Computed values

With r²SCAN+U, we obtain for Li3MnAl3O7 in R3m a stabilisation energy of spiral magnetic order with respect to the lowest-energy collinear order of 39.8 meV per magnetic atom, a twist rate of the spin spiral of 423 ° per nm, a spin-spiral wavelength λ of 9 Å and an angular deviation δθ from collinearity for the nearest twisted spin pair in the magnetic spiral of 60 °. With r²SCAN+U, we obtain for FeAlRh2O6 in P-6m2 a stabilisation energy of spiral magnetic order with respect to the lowest-energy collinear order of 18.6 meV per magnetic atom, a twist rate of the spin spiral of 758 ° per nm, a spin-spiral wavelength λ of 5 Å and an angular deviation δθ from collinearity for the nearest twisted spin pair in the magnetic spiral of 60 °. Calculations on Mn2SiO6 in Pbcn with r²SCAN+U yield a stabilisation energy of spiral magnetic order with respect to the lowest-energy collinear order of 0.4 meV per magnetic atom. Calculations on Ti3MoFe8 in R3m with r²SCAN yield a stabilisation energy of spiral magnetic order with respect to the lowest-energy collinear order of 0.0 meV per magnetic atom, a twist rate of the spin spiral of 0 ° per nm and an angular deviation δθ from collinearity for the nearest twisted spin pair in the magnetic spiral of 0.00 °. With r²SCAN, we obtain for YThCo2Sn2 in P4/nmm a stabilisation energy of spiral magnetic order with respect to the lowest-energy collinear order of 0.0 meV per magnetic atom, a twist rate of the spin spiral of 0 ° per nm and an angular deviation δθ from collinearity for the nearest twisted spin pair in the magnetic spiral of 0.00 °. With r²SCAN+U, we obtain for Fe2W2O9 in Cmc21 a stabilisation energy of spiral magnetic order with respect to the lowest-energy collinear order of 14.0 meV per magnetic atom and an angular deviation δθ from collinearity for the nearest twisted spin pair in the magnetic spiral of 65 °. Calculations on CaVO2 in R-3m with r²SCAN yield a stabilisation energy of spiral magnetic order with respect to the lowest-energy collinear order of 4.1 meV per magnetic atom, a twist rate of the spin spiral of 369 ° per nm, a spin-spiral wavelength λ of 10 Å and an angular deviation δθ from collinearity for the nearest twisted spin pair in the magnetic spiral of 61 °. With r²SCAN, we obtain for HfMnGe in P-62m a stabilisation energy of spiral magnetic order with respect to the lowest-energy collinear order of 0.0 meV per magnetic atom, a twist rate of the spin spiral of 0 ° per nm, an angular deviation δθ from collinearity for the nearest twisted spin pair in the magnetic spiral of 0.00 ° and a fraction of the spin-twist energy cost canceled by competing exchange interactions of 15 %. Calculations on MnO2 in Pbcn with r²SCAN+U yield a stabilisation energy of spiral magnetic order with respect to the lowest-energy collinear order of 1.0 meV per magnetic atom, a twist rate of the spin spiral of 250 ° per nm and a spin-spiral wavelength λ of 14 Å. Calculations on HgNiO2 in P63/mmc with r²SCAN+U yield a stabilisation energy of spiral magnetic order with respect to the lowest-energy collinear order of 0.7 meV per magnetic atom, a twist rate of the spin spiral of 760 ° per nm, a spin-spiral wavelength λ of 5 Å and an angular deviation δθ from collinearity for the nearest twisted spin pair in the magnetic spiral of 60 °. Calculations on Mn2CoAl3 in C2/m with r²SCAN yield a stabilisation energy of spiral magnetic order with respect to the lowest-energy collinear order of 0.0 meV per magnetic atom, a twist rate of the spin spiral of 0 ° per nm, an angular deviation δθ from collinearity for the nearest twisted spin pair in the magnetic spiral of 0.00 ° and a fraction of the spin-twist energy cost canceled by competing exchange interactions of 10 %. With r²SCAN+U, we obtain for Mg7NiMn6O14 in R-3 a stabilisation energy of spiral magnetic order with respect to the lowest-energy collinear order of 1.1 meV per magnetic atom, a spin-spiral wavelength λ of 10 Å, an angular deviation δθ from collinearity for the nearest twisted spin pair in the magnetic spiral of 86 ° and a twist rate of the spin spiral of 356 ° per nm. With r²SCAN, we obtain for Gd3Sc5O12 in Ia-3d a stabilisation energy of spiral magnetic order with respect to the lowest-energy collinear order of 0.0 meV per magnetic atom, an angular deviation δθ from collinearity for the nearest twisted spin pair in the magnetic spiral of 0.00 ° and a twist rate of the spin spiral of 0 ° per nm. Calculations on Ba4MgScRuMoO12 in Pmmn with r²SCAN+U+rVV10 yield a stabilisation energy of spiral magnetic order with respect to the lowest-energy collinear order of 2.3 meV per magnetic atom, a twist rate of the spin spiral of 180 ° per nm, a spin-spiral wavelength λ of 20 Å and an angular deviation δθ from collinearity for the nearest twisted spin pair in the magnetic spiral of 77 °. With r²SCAN+U, we obtain for FeGaAlRhO6 in Cm a stabilisation energy of spiral magnetic order with respect to the lowest-energy collinear order of 0.0 meV per magnetic atom, a fraction of the spin-twist energy cost canceled by competing exchange interactions of 100 %, an angular deviation δθ from collinearity for the nearest twisted spin pair in the magnetic spiral of 0.00 ° and a twist rate of the spin spiral of 0 ° per nm. Calculations on Fe2PdAl3 in C2/m with r²SCAN yield a stabilisation energy of spiral magnetic order with respect to the lowest-energy collinear order of 0.0 meV per magnetic atom, a twist rate of the spin spiral of 0 ° per nm and an angular deviation δθ from collinearity for the nearest twisted spin pair in the magnetic spiral of 0.00 °. With r²SCAN, we obtain for Y2CoRu3 in R-3m a stabilisation energy of spiral magnetic order with respect to the lowest-energy collinear order of 0.0 meV per magnetic atom, a twist rate of the spin spiral of 0 ° per nm, an angular deviation δθ from collinearity for the nearest twisted spin pair in the magnetic spiral of 0.00 ° and a fraction of the spin-twist energy cost canceled by competing exchange interactions of 10 %. Calculations on CuNb2O6 in Pbcn with r²SCAN+U yield a stabilisation energy of spiral magnetic order with respect to the lowest-energy collinear order of 0.0 meV per magnetic atom, an angular deviation δθ from collinearity for the nearest twisted spin pair in the magnetic spiral of 0.00 ° and a twist rate of the spin spiral of 0 ° per nm. Calculations on MnFeAl2 in I-4m2 with r²SCAN yield a stabilisation energy of spiral magnetic order with respect to the lowest-energy collinear order of 0.0 meV per magnetic atom, a twist rate of the spin spiral of 0 ° per nm, an angular deviation δθ from collinearity for the nearest twisted spin pair in the magnetic spiral of 0.00 ° and a fraction of the spin-twist energy cost canceled by competing exchange interactions of 95 %. With r²SCAN+U, we obtain for MnFeIn2O6 in Ibca a stabilisation energy of spiral magnetic order with respect to the lowest-energy collinear order of 0.0 meV per magnetic atom, an angular deviation δθ from collinearity for the nearest twisted spin pair in the magnetic spiral of 0.00 ° and a twist rate of the spin spiral of 0 ° per nm. With r²SCAN, we obtain for Ni2In-type MnPtGa a stabilisation energy of spiral magnetic order with respect to the lowest-energy collinear order of 0.0 meV per magnetic atom, a twist rate of the spin spiral of 0 ° per nm and an angular deviation δθ from collinearity for the nearest twisted spin pair in the magnetic spiral of 0.00 °. Calculations on CdFe4V2O12 in P63/mmc with r²SCAN+U yield a stabilisation energy of spiral magnetic order with respect to the lowest-energy collinear order of 14.9 meV per magnetic atom, a twist rate of the spin spiral of 366 ° per nm, a spin-spiral wavelength λ of 10 Å and an angular deviation δθ from collinearity for the nearest twisted spin pair in the magnetic spiral of 61 °. With r²SCAN+U, we obtain for RaCu2O3 in I41/amd a stabilisation energy of spiral magnetic order with respect to the lowest-energy collinear order of 1.3 meV per magnetic atom, a twist rate of the spin spiral of 335 ° per nm, a spin-spiral wavelength λ of 11 Å and an angular deviation δθ from collinearity for the nearest twisted spin pair in the magnetic spiral of 69 °. Calculations on Cu4FeAl3O8 in P-3m1 with r²SCAN+U yield a stabilisation energy of spiral magnetic order with respect to the lowest-energy collinear order of 1.0 meV per magnetic atom, a twist rate of the spin spiral of 274 ° per nm, a spin-spiral wavelength λ of 13 Å and an angular deviation δθ from collinearity for the nearest twisted spin pair in the magnetic spiral of 79 °.